Calculated properties

rev-vdW-DF2 gives Ni(111) with adsorbed CH3CH(CH3)NCHCNC(CH2)CH2 a nearest-neighbour C_ads–Ni_surf distance of 1.89 Å, a nearest-neighbour N_ads–Ni_surf distance of 1.93 Å, a maximum C-C bond length within the adsorbate of 1.53 Å and a longest intra-adsorbate C-N bond length of 1.50 Å.